HSE06 on r2SCAN geometries run on InGaZnO4 with an amorphous structure, O atom (bonded to 1 In, 1 Ga and 1 Zn; 2.62 Å from the defect) at an O vacancy holding one H (charge -1; as H on metal; the missing O was bonded to 2 Ga and 1 Zn; nearest metals In at 2.0 Å, In at 2.1 Å, In at 2.4 Å, Ga at 2.8 Å and Ga at 3.5 Å) (remark: such values missed their lab check; a learned potential made the glass; it may ionize in a larger cell; metals trap two of the electrons, and in HSE06 such forms are almost never as stable as charge +1) finished: quadrupole coupling C_Q of ¹⁷O = 6.35 MHz